crystal; space group; case; method; result
WAs2; C2/m; (010) surface, 8.2 Å film; r²SCAN; "mean NN distance 2.543 Å; separation of the film's two opposite outermost atomic planes 6.957 Å; minimum interatomic distance 2.444 Å"
NbSiC2; Pmn21; (100) surface, 4.8 Å film; r²SCAN; "mean NN distance 1.891 Å; separation of the film's two opposite outermost atomic planes 3.299 Å; minimum interatomic distance 1.826 Å"
ordered Ta0.5Nb0.5C; I41/amd; (0 0 1) surface plane, 6.7 Å thin film; r²SCAN; "mean NN distance 2.163 Å; separation of the film's two opposite outermost atomic planes 4.680 Å; minimum interatomic distance 2.070 Å"
Ti2Sn3Se10; C2/m; sheet, 1 layer; rVV10; "mean NN distance 2.650 Å; thickness excluding van der Waals radii 3.315 Å; cell parameter a 3.720 Å; lattice parameter b 16.88 Å"
NbVB; I4/mmm; (1 0 0) surface plane, 4.9 Å thin film; r²SCAN; "mean NN distance 2.303 Å; separation of the film's two opposite outermost atomic planes 3.650 Å; minimum interatomic distance 2.182 Å"
K2TlBr3; Immm; (0 0 1) surface plane, 20.9 Å thin film; HSE06; "mean NN distance 3.284 Å; separation of the film's two opposite outermost atomic planes 18.97 Å; minimum interatomic distance 3.200 Å"
LiInSi2O6 clinopyroxene; -; (0 0 1) surface plane, 10.1 Å thin film; r²SCAN; "mean NN distance 1.680 Å; separation of the film's two opposite outermost atomic planes 9.242 Å; minimum interatomic distance 1.559 Å"
TiW2CrN2; P4mm; (1 1 0) surface plane, 6.3 Å thin film; r²SCAN; "mean NN distance 2.042 Å; separation of the film's two opposite outermost atomic planes 4.543 Å; minimum interatomic distance 1.954 Å"
Ta5Ru6Pt; Immm; (0 0 1) surface plane, 12.7 Å thin film; r²SCAN; "mean NN distance 2.624 Å; separation of the film's two opposite outermost atomic planes 11.05 Å; minimum interatomic distance 2.513 Å"
Mn2AlSi; P4/mmm; (1 1 0) surface plane, 8.1 Å thin film; r²SCAN; "mean NN distance 2.501 Å; separation of the film's two opposite outermost atomic planes 7.173 Å; minimum interatomic distance 2.475 Å"
SrNiIn4; Cmcm; (110) surface, 4.3 Å film; r²SCAN; "mean NN distance 2.718 Å; separation of the film's two opposite outermost atomic planes 3.078 Å; minimum interatomic distance 2.548 Å"
TaTe3; P21/m; sheet, 2 layers; r²SCAN+D3(BJ); "mean NN distance 2.853 Å; thickness excluding van der Waals radii 16.46 Å; mean layer spacing 8.923 Å"
MnAu2Ag6; C2/m; (0 0 1) surface plane, 12.1 Å thin film; r²SCAN; "mean NN distance 2.823 Å; separation of the film's two opposite outermost atomic planes 10.17 Å; minimum interatomic distance 2.768 Å"
NbIr2Cu; I4/mmm; (100) surface, 7.9 Å film; r²SCAN; "mean NN distance 2.630 Å; separation of the film's two opposite outermost atomic planes 6.090 Å; minimum interatomic distance 2.615 Å"
PdSe2; -; (11-20)-oriented film, ca. 8 Å thick, outermost palladium exchanged for tin; PBEsol; "mean NN distance 2.511 Å; thickness excluding van der Waals radii 6.235 Å; distance from a substituent to the closest unsubstituted atom of the slab 2.725 Å"
LaYAu4; -; (101)-oriented film, ca. 10 Å thick, outermost gold exchanged for silver; PBEsol; "mean NN distance 2.945 Å; thickness excluding van der Waals radii 8.901 Å; distance from a substituent to the closest unsubstituted atom of the slab 2.880 Å"